When a surface F atom (bonded to Sn, and to Mo of the adsorbate; level with the adsorbate-free surface's top heavy atom) beside reacted MoO2Cl2 (turned into Cl2FMoO2 (with F from the slab, on F and Sn)) on fluorinated rutile SnO2(110), with 4.7 terminal F and 4.7 bridging F per nm² (coverage 0.78 per nm²) is calculated with r2SCAN+rVV10 (remark: other products may be lower), the bond length d(F-Sn) is 1.93 Å and the r(F_surf–Mo_ads) is 2.51 Å.